Computed values

Compound, Case, Method, Remark, net atomic charge on the attacked In (Bader) [e], QTAIM charge of the leaving O atom [e]
InGaZnO4 with an amorphous structure, "reaction In-O + NH3 → In-NH2 + H-O of one molecule with one In-O bond, at one 2.14 Å bond picked as typical, with the attacked In bonded to 6 O, and the leaving O to 1 Ga and 2 In at angles of 120° and 131° to the bond, before the molecule comes", r2SCAN+rVV10, a learned potential made the glass, 1.94, -1.29
In2O3 with an amorphous structure, "reaction In-O + H2 → In-H + H-O of one molecule with one In-O bond, at one 2.13 Å bond picked for a low transition state, with the attacked In bonded to 5 O, and the leaving O to 4 In at angles of 102°, 112° and 141° to the bond, before the molecule comes", r2SCAN+rVV10, a learned potential made the glass, 1.90, -1.27